Computed values

amorphous SiO2 with 4.1 OH per nm², reaction [C2H3O2]* + MoOCl4 → Cl* + [C2H3O2]MoOCl3 at a full inhibitor layer of acetic acid (bound by AcOH + OH* → C2H3O2* + H2O; 3.4 per nm²), less one molecule per cell,, 1.45 nm² cell, gas at 10 Pa | transition-state theory on r²SCAN+rVV10 (remark: not checked against measurements; from a constrained structure, not a true saddle; one patch of a glass that a learned potential made; the slab has a lower form; with estimated vibrations) | log10 of the net rate per site in s⁻¹ at 250 °C, for this reaction in the absence of competing ones -9.8 | log10 of the net rate per site in s⁻¹ at 400 °C, for this reaction in the absence of competing ones -7.8 | log10 of the net rate per site in s⁻¹ at 550 °C, for this reaction in the absence of competing ones -6.4